DFT results

## Fe3Sn2Ge (P6/mmm), In substituting for Ge, 1 in 6
r2SCAN results
remark: not the ground state
N(E) within ~0.4 eV of E_F: 0.520 states/eV per atom
spin polarization around the Fermi energy: -11.74 %
largest local magnetic moment (spin contribution): 2.574 Bohr magnetons

## ScCaS2 (No. 166), Cd incorporated on the Ca sublattice (Cd_{Ca}), 1 out of 7
MGGAC results
N(E) within ~0.4 eV of E_F: 0.439 states/eV per atom

## Fe2ThGe2 (No. 139), neutral Fe on the Ge site (Fe_{Ge}), 25-atom host supercell
AM05 results
N(E) within ~0.4 eV of E_F: 0.900 states/eV per atom
spin polarization around the Fermi energy: -1.59 %
net spin magnetization integrated over the cell: 3.491 Bohr magnetons
largest local magnetic moment (spin contribution): 1.728 Bohr magnetons

## AgPt2Mo9 (No. 10), neutral Ag on the Pt site (Ag_{Pt}), 24-atom host supercell
HSE06 results
N(E) within ~0.4 eV of E_F: 0.570 states/eV per atom